Calculated properties

ωB97M-V//ωB97X-D3(BJ) run on gaseous MgCp(vinyl), name: (cyclopentadienyl)(vinyl)magnesium finished: C 2p share of the orbital emptied by vertical ionization = 98 %, root-mean-square radius of the orbital emptied by vertical ionization = 1.8 Å